First-principles data

## TlPt2S3 (P-3m1)
r²SCAN+rVV10 results
V/N: 21 Å³ per atom

## Nb4Cu3 (P6/mmm)
DFT-r2SCAN results
V/N: 15 Å³ per atom

## SrGe7N10 (#7)
r²SCAN+rVV10 results
V/N: 14 Å³ per atom

## Mg2HfTi2N5 (#71)
DFT-r2SCAN results
V/N: 10 Å³ per atom

## Sr3FeRhO6 (R-3c)
DFT-r2SCAN results
V/N: 13 Å³ per atom

## Ag16AlB15Se32 (#82)
r²SCANh results
V/N: 19 Å³ per atom

## La6WO12 (#148)
DFT-r2SCAN results
V/N: 16 Å³ per atom

## Cu2MoO4 (#2)
DFT-r2SCAN results
V/N: 14 Å³ per atom